DFT results

[r²SCAN+rVV10] bare Ge(100), with buckled dimers (p(2×2)), reaction Ti(NMe2)3* → Ti(NMe2)2* + NMe2* (further dissociation; following Ti(NMe2)4 → Ti(NMe2)3* + NMe2*; the grafted Ti is bonded to one Ge of the surface), 1.28 nm² cell (remark: not checked against measurements; the reference surface isn't in its lowest form): energy of reaction = 3.03 eV, ΔE_rxn, product at the best site found = 1.22 eV
[DD-PBE0 on HSE06 geometries] alpha-Al2O3 (R-3c, no. 167), Co_i, charge +2, spin 3/2, about Ci symmetry, nucleus: Al with 6 O at 1.81 to 2.08 Å, 2.84 Å from the atom with the most spin, mean of 2 alike (remark: the isotropic part lacks core polarization): ²⁷Al Fermi contact coupling A_iso = 0.61 MHz, b(²⁷Al) = (A∥ − A_iso)/2 = 0.83 MHz
[r²SCAN+rVV10] clean InN(0001)-2×2 with In adatoms, reaction GeH4(g) → GeH3* + H* (dissociative adsorption; GeH3 goes to the In rest atom and H to the In adatom) at an adatom and the nearest rest atom (bare In and bare In), 1.30 nm² cell (remark: not checked against measurements; its electronic state is in doubt; the path was followed in a higher electronic state): energy of the product relative to the separated reactants = -1.36 eV
[PBEsol on HSE06 geometries] o-HfO2 (Pca21, no. 29), Mg_Hf–Va_O center, charge +1, spin 1/2, on the O site with 3 Hf at a mean 2.10 Å, about C1 symmetry, nucleus: O with 1 Mg at 2.06 Å and 3 Hf at 2.10 to 2.21 Å, 2.86 Å from the atom with the most spin (remark: this charge is never the stable one; the electron may be partly the host's own; the sign means little, as η is near 1): quadrupolar coupling constant χ of oxygen-17 = 1.20 MHz